Simulation summary

- zinc-blende GaAs, B replacing As (B$_{\mathrm{As}}$), global-minimum configuration found for each charge state: HSE06 (remark: it may have changed its form) formation enthalpy change of the defect in charge state 0 with uniaxial loading along [110] to -1% strain, preferred orientation -142 meV